DFT results

crystal	symmetry	system	functional	result
Co3NiGeSi3	R3	-	revPBE	density of states within about 0.2 eV of the Fermi energy 0.394 states/eV per atom
Si₅Ge₃Sn₂	R3m, rhombohedral	under 1 GPa	DFT (LDA)	density of states within about 0.2 eV of the Fermi energy 0.148 states/eV per atom
rock-salt tantalum carbide	Fm-3m, cubic	-	DFT-PBEsol	density of states within about 0.2 eV of the Fermi energy 0.313 states/eV per atom; mean Fermi velocity ⟨vF⟩ 9.596 10⁵ m/s
ThFe2	Fd-3m	-	DFT-PBEsol	density of states within about 0.2 eV of the Fermi energy 1.334 states/eV per atom; spin polarization ratio near the Fermi energy -53.44 %; maximum site-projected spin moment 1.673 μ_B